orthorhombic KHS (space group Pmc2₁), P substitutional on S (site 2 of 2), 1 in 8 / HSE (remark: doubtful) / theoretical largest gap near EF: 1.674 eV
trigonal WMo₅N₃ (space group P3m1), neutral vacant Mo site (site 1 of 5), 36-atom cell / BEEF-vdW / density of states within about 0.4 eV of the Fermi energy: 0.614 states/eV per atom
monoclinic TiVO₄ (001) (space group C2/m), 18.5 Å film / HSE / largest local spin magnetic moment μ_spin: 0.781 Bohr magnetons
rhombohedral Be₄SeO₇ (space group R3) / HSE (remark: doubtful: the cell and its end members may not have kept one structure) / mixing enthalpy with respect to Pa-3 BeO₂ and Pa-3 BeSe₂: 109.3 meV/atom
LaPtSbO6 (space group P312) / MACE-MPA-0+D3(BJ) (machine-learned potential) / lowest q = 0 optical phonon frequency ν_opt (minus sign if imaginary): 110.3 cm-1
InGa4PAs4 (space group Imm2), (010) surface, 8.1 Å film / mTASK / theoretical energy band gap: 1.85 eV
KAgC2 (space group P4/mmm), (110) surface, 6.0 Å film / GGA-PBEsol / ionization potential: 5.27 eV
Pd5Au2Cu (space group I4/mmm), neutral Pd-on-Au antisite, 32-atom cell, from the pure elements / HSE (remark: doubtful: it includes the strain energy of another functional's geometry) / formation energy E_f: 0.29 eV
Hf3Zr2Se10, sheet / r²SCAN+D3(BJ)-ATM / ionization potential: 5.92 eV
tetragonal Li₃UO₄ (100) (space group I4/mmm), 8.9 Å film / GGA-PBEsol / surface energy: 0.69 J m-2
monoclinic Cu₃Ga₃Se₂Te₄ (space group C2), Ni substitutional on Cu (site 1 of 3), 1 in 6 / r²SCAN / lattice parameter along the a axis: 35.49 angstrom / unit-cell edge length b: 5.912 angstrom / unit cell dimension c: 5.880 angstrom / average bond length at the dopant site (4 nearest neighbors): 2.471 angstrom / ΔV_atom/V_atom: -0.364 %
tetragonal Sr₂TiPd₃As₄ (space group P-4m2) / PET-OMat-S (machine-learned potential) / formation energy from the elements: -0.83 eV atom⁻¹